First-principles data

the reaction Ti(N(CH3)2)3(NH2)(Cp)* + H* → Ti(N(CH3)2)2(NH2)(Cp)* + HN(CH3)2* on N/Ti-terminated TiN(100)
functional: rev-vdW-DF2
remark: the saddle is only one stage's, and another may be higher; DFT didn't follow the whole path
Ti–N distance in the transition state, breaking bond: 2.27 Å
d(N–H) at the transition state for the incipient bond: 1.50 Å
magnitude of the imaginary frequency at the transition state in the rigid-slab approximation: 970 cm-1
Q<sub>ads</sub>^TS (Bader, net): -0.36 e
E<sub>ZPE</sub>(TS) − E<sub>ZPE</sub>(IS): 0.01 eV